- PbPd₅As (P4/mmm), biaxial ε_∥ = -2.4%, (001) plane: PET-MAD-S 1.6 (machine-learned potential) energy relative to the unstrained structure 12.60 meV atom⁻¹, average in-plane normal stress (+ tensile, − compressive) -5.293 GPa
- Al₄OsLa (Pmma), biaxial ε_∥ = +1.2%, (010) plane: MACE-MPA-0 (machine-learned potential) energy relative to the unstrained structure 2.644 meV atom⁻¹, average in-plane normal stress (+ tensile, − compressive) 1.792 GPa